Calculated properties

At the rev-vdW-DF2 level, the reaction Ru(C2H5)Cp(CO)2* → Ru(C2H5)Cp(CO)* + CO* on Ru(10-15) precovered with 4.1 C2H5 per nm² (1.69 nm² cell) (remark: this method missed its lab check on clean surfaces' barriers; it binds differently on the clean surface) shows a transition-state energy relative to that on the clean surface, both referenced to the gas phase of 1.41 eV.